NH<sub>2</sub>CH<sub>2</sub>CH<sub>2</sub>NH on the Al/Ni-terminated (110) surface of NiAl by rev-vdW-DF2 => smallest bond length between N of the adsorbate and Al of the surface 1.94 Å, smallest bond length between N of the adsorbate and Ni of the surface 2.08 Å, largest N-C bond length inside the adsorbate 1.49 Å, C–C bond distance in the adsorbate 1.53 Å